Computed values

Within RPBE//rev-vdW-DF2, the dissociation of SiH$_{2}$Br* into SiHBr* and H* on the Si-terminated HfSi(210) surface (lattice parameters b < c < a) is found to have a transition-state energy relative to the adsorbed reactant of 0.37 eV.

Within r2SCAN, a Ga atom (bonded to 4 O; 3.97 Å from the defect) at an O vacancy holding one H (charge -1; as H on metal; the missing O was bonded to 3 Ga; nearest metals Ga at 2.0 Å, Ga at 2.2 Å, Ga at 2.2 Å, Ga at 3.4 Å and In at 3.5 Å) in amorphous In-Ga oxide (In:Ga = 1:5) (remark: such values missed their lab check; a learned potential made the glass; it may ionize in a larger cell; metals trap two of the electrons, and in HSE06 such forms are almost never as stable as charge +1) is found to have a ⁷¹Ga NMR quadrupolar coupling parameter C_Q of 15.8 MHz and a quadrupolar asymmetry of 0.67.

Within rev-vdW-DF2//r2SCAN+rVV10, the reaction H2Se(g) → SeH* + H* (dissociative adsorption; SeH goes to the In atom and H to the P atom) at two bonded surface atoms (bare In and bare P) on adsorbate-free InP(110) (lateral cell area of 1.47 nm²) (remark: not checked against measurements) is found to have a binding energy before reaction (negative if bound) of -0.84 eV and a reaction energy from separated reactants to product of -1.25 eV.

Within LAK on r2SCAN geometries, an O atom (bonded to 3 In; 2.84 Å from the defect) at an O vacancy (charge +2; the missing O was bonded to 4 In; nearest metals In at 2.1 Å, In at 2.4 Å, In at 2.4 Å, In at 2.7 Å and In at 3.6 Å) in amorphous InGaZnO_x (In/Ga/Zn molar ratio 10/1/1) (remark: such values missed their lab check; a learned potential made the glass) is found to have a ¹⁷O NMR quadrupolar coupling parameter C_Q of 3.97 MHz.

Within r2SCAN on HSE06 geometries, Al on Ga's site next to Li on Ga's site in wurtzite GaN (P63mc) (charge 0, spin 1, about C1 symmetry, nucleus: Al with 4 N at 1.84 to 1.92 Å, part of the defect, 3.86 Å from the atom with the most spin) is found to have an aluminum-27 nuclear quadrupole coupling eQV_zz/h of -5.02 MHz and an atomic spin population (Voronoi partitioning) of -0.001 electrons.

Within PBE0-D3(BJ) on r2SCAN+rVV10 geometries, the reaction Si-H + HCl → Si-Cl + H2 of one molecule with one Si-H bond in SiN:H (Si-rich, amorphous, H content 13 at.%, model Si$_{52}$N$_{56}$H$_{16}$) (mean from a sample of 3 typical bonds) (remark: the same calculation in r2SCAN+rVV10 missed its lab check on reaction energies; the glass is a bond-switching model; many such bonds gave no path) is found to have a net reaction energy (zero at infinitely separated molecule and glass, byproduct evolved as free gas, exothermic negative) of -0.48 eV.

Within r2SCAN-D4//ωB97X-D3(BJ), the product complex of the gas-phase protolysis Mo((CH3)3CN)2(N(CH3)2)2 + HI → Mo((CH3)3CN)2(N(CH3)2)I + HN(CH3)2 (2S+1 = 1) (remark: not checked against measurements) is found to have an enthalpy relative to the separated reactants at 298 K of -129.4 kJ mol⁻¹.

A H interstitial defect neighboring Al-site B ($\mathrm{H_{i}}$–$\mathrm{B_{Al}}$) in w-aluminum nitride (spin-polarized, total moment 1 μB at charge state 0 and 0 μB at charge state -1, not the lowest-energy structure but a metastable one at charge state -1) was studied in DD-r2SCAN (remark: one charge is never the lowest (negative U)), where its mass-weighted atomic displacement between the relaxed 0 and -1 charge states equals 1.52 amu^½ Å and its largest single-atom relaxation between charge states 0 and -1 equals 0.16 Å.

Within HSE06 ΔSCF on r2SCAN+rVV10 geometries, a surface Hf atom (bonded to 5 O, and to O of the adsorbate; 0.8 Å below the adsorbate-free surface's top heavy atom) beside adsorbed atomic O on bare, unpassivated (001) surface of the monoclinic polymorph of HfO$_{2}$ (0.95 nm⁻² coverage) (remark: its lab check passed, but had no case like this; the surface is metastable, as it has a lower form; less sure for a transition metal in a compound) is found to have a Hf 4f7/2 chemical shift referenced to the substrate's own Hf 4f7/2 line of 0.15 eV.

Ta diffusion in bulk fcc Ir was studied in PBEsol (remark: the same calculation in r2SCAN missed its lab check), where its vacancy-mediated migration barrier of substitutional Ta on Ir sites, as an Ta–vacancy pair equals 2.95 eV.

the aqueous cleavage of the Si-N bond of Si(OH)F2-NHSiH3 (a cluster model of silicon nitride) by HO2⁻ (keeping its O-O bond) (3 further explicit waters, etchant at 1 mol/L, associative path) was studied in ωB97M-V/C-PCM//B3LYP-D4 (remark: this method missed its lab check; in ωB97M-V/SMD it lies below a neighboring minimum, so is no barrier from that side), where its ΔG(separated reactants → TS2) at 25 °C (H transfer) equals -4.2 kJ mol⁻¹ and its relative Gibbs energy of TS4 (Si-N bond breaking, 25 °C, separated reactants set to zero) equals 0.8 kJ mol⁻¹.

Within HSE06 on r2SCAN geometries, a Zn atom (bonded to 4 O; 3.72 Å from the defect) at interstitial H (charge -1; as H on metal; nearest metals Zn at 1.6 Å, Zn at 2.4 Å, In at 2.7 Å, In at 3.3 Å and In at 3.4 Å) in a-InZnO (In:Zn = 2:1) (remark: such values missed their lab check; a learned potential made the glass; usually not the lowest form at this charge) is found to have a ⁶⁷Zn quadrupole coupling C_Q (eQV_zz/h) of -18.9 MHz.

The reaction O-H* + Ga(NMe2)3 → O-Ga(NMe2)2* + HNMe2 (first ligand exchange) on β-phase Ga$_{2}$O$_{3}$(010) surface after hydroxylation, with areal densities of 5.8 nm⁻² for terminal OH and 5.8 nm⁻² for bridging OH (lateral cell area of 1.37 nm²) was studied in rev-vdW-DF2//r2SCAN+rVV10 (remark: r2SCAN+rVV10 missed its lab check on barriers; a higher saddle may lie on the way; the saddle covers only a later part of the step), where its activation barrier from the start of the path equals 0.37 eV, its saddle-point energy relative to the separated reactants equals -1.32 eV and its E$_{a}$,overall incl. desorption (largest energy increase from any state to a later one) equals 0.37 eV.

The reaction GeCl3* + H* → GeCl2* + HCl(g) (elimination from an adsorbed fragment; the group's Cl leaves with the other site's H, and its Ge atom bonds to that site) at two bonded surface atoms (Ge-GeCl3 and Ge-H) on Si(110) (rest of the surface covered with H) (lateral cell size 1.25 nm²) was studied in transition-state theory on r2SCAN+rVV10 (remark: not checked against measurements; the saddle may be that of another motion), where its decimal log of the per-second rate constant for surmounting the reaction barrier at 400 °C equals -0.6, its decimal log of the per-second rate constant for surmounting the reaction barrier at 600 °C equals 2.9, its decimal log of the per-second rate constant for surmounting the reaction barrier at 800 °C equals 5.1 and its decimal log of the per-second rate constant for surmounting the reaction barrier at 1000 °C equals 6.6.

gaseous SnH2(py) (name: dihydrido(pyridine)tin) was studied in G0W0@ωB97X-D3(BJ)//ωB97X-D3(BJ) (remark: not checked against measurements), where its binding energy of occupied level 8 counted down from the HOMO, degenerate levels counted once equals 14.7 eV, its binding energy of occupied level 9 counted down from the HOMO, degenerate levels counted once equals 15.7 eV, its binding energy of occupied level 10 counted down from the HOMO, degenerate levels counted once equals 15.8 eV, its binding energy of occupied level 11 counted down from the HOMO, degenerate levels counted once equals 17.0 eV, its binding energy of occupied level 12 counted down from the HOMO, degenerate levels counted once equals 17.1 eV and its binding energy of occupied level 13 counted down from the HOMO, degenerate levels counted once equals 18.7 eV.

Within r2SCAN+rVV10, a ferroelectric Pca2_1 Hf$_{0.5}$Zr$_{0.5}$O$_{2}$(001) film sandwiched between N-terminated TiN(111) electrodes under short-circuit conditions (8 cation planes thick, ordered alloy, rock-salt TiN strained to fit the film, abrupt single-domain model, polarization counted from cubic fluorite, with 1/2 O removed for each outermost cation at its top interface, polarized toward the top interface, planes counted from the interface that the polarization points away from) (remark: not checked against measurements; an electrode reconstructed) is found to have a DOS at the Fermi level in cation layer 7 of 0.0027 per eV per cation and a DOS at the Fermi level in cation layer 8 of 0.037 per eV per cation.

Within HISS, V_O + H near the interface of a-La$_{2}$O$_{3}$ on a-SiO$_{2}$ (distance from interface 1 into the amorphous La$_{2}$O$_{3}$: 3.1 Å) (remark: one site in one model; shallow levels aren't counted; the passivant doesn't stay bonded at the defect; includes a wider rearrangement of the stack) is found to have a stable charge state q at E$_{F}$ = E$_{V}$ (amorphous La$_{2}$O$_{3}$) of 3 e and a charge state of lowest formation energy at the conduction band minimum of amorphous La$_{2}$O$_{3}$ of -1 e.

Within rev-vdW-DF2, an adlayer of OH on Al/Cu-terminated η2-CuAl(001) (axes b < c < a) (1.23 nm² cell) is found to have a work function Φ at 0.8 nm⁻² of 3.94 eV and a mean Bader charge per adsorbate at 0.8 per nm² of -0.93 e.

Within r2SCAN ΔSCF on r2SCAN+rVV10 geometries, a Ti atom (in C6H18N3Ti; bonded to 3 N, and to O of the surface) of the adsorbed product of the step O-H* + Ti(NMe2)4 → O-Ti(NMe2)3* + HNMe2 on surface-hydroxylated bixbyite-structured In$_{2}$O$_{3}$(111) bearing 3.4 bridge-bonded OH per nm² (0.56 nm⁻² coverage) (remark: its lab check passed, but had no case like this; its calibration, in a metal, may not carry over; the product may have lower forms; less sure for a transition metal in a compound) is found to have a Ti 2p3/2 binding energy (referenced to the vacuum level of the adsorbate-free surface, calibrated to one measured line) of 460.46 eV.

Within PBEsol ΔSCF on r2SCAN+rVV10 geometries, an O atom (bonded to C and Hf; accepting an H bond from O; one of 2 alike) of intact adsorbed Hf(OMe)4 on hydroxylated monoclinic ZrO2(-111), with 4.5 bridging OH per nm² (coverage 0.75 per nm²) (remark: not checked against measurements; a bond of the surface opens) is found to have a binding-energy shift ΔE$_{b}$ of the O 1s photoemission peak, with O attached to C and Hf in gaseous hafnium(IV) methoxide as the reference of -1.18 eV.

Within harmonic transition-state theory on r2SCAN+rVV10//rev-vdW-DF2, the reaction SiH2I2* → SiH2I* + I* on Ru/Si-terminated CsCl-type RuSi(110) precovered with 7.2 Cl per nm² (0.97 nm² cell) (remark: the same calculation in rev-vdW-DF2 missed its lab check on clean surfaces' barriers; the layer rearranges into a higher form than its reference, and a lower one may exist; the surface itself rearranges; only an estimate, as no saddle converged) is found to have a log10 of the reverse reaction rate per site in s⁻¹ at unit coverages and 300 °C of 4.4.

Within RPBE on r2SCAN geometries, vacancy-mediated Y diffusion in Mo$_{3}$Al (Pm$\bar{3}$n, cubic) (Mo-substitutional, in a pair with V_Mo, rich limits at Δμ$_{i}$ = 0 or zero vacancy formation energy, whichever is reached first, without other compounds) (remark: the same calculation in r2SCAN missed its lab check; diffusion in real samples may be far faster) is found to have an activation energy for diffusion including vacancy formation in the molybdenum-rich limit of 5.78 eV and an activation energy for diffusion including vacancy formation in the aluminum-rich limit of 5.47 eV.

Within ωB97M-V/SMD//B3LYP-D4, the second intermediate in the aqueous cleavage of the Ge-O bond of Ge(OH)-OGeOH (a cluster model of GeO) by water (3 further explicit waters, in pure water, associative path; at this point: adduct) is found to have a Ge–O(leaving group) Wiberg bond index of 0.44, an IAO partial charge of the central Ge of 0.84 e and a charge of the departing O atom in the intrinsic atomic orbital basis of -0.77 e.

Within r2SCAN+rVV10, polar orthorhombic (Pca21) ZrO2 with Mg on 6.25% of the cation sites and Ta on 12.5% of the cation sites (stress-free, one quasi-random Zr26Ta4Mg2O64 cell) (remark: not checked against measurements) is found to have a VRH bulk modulus of 196 GPa and a VRH shear modulus of 103 GPa.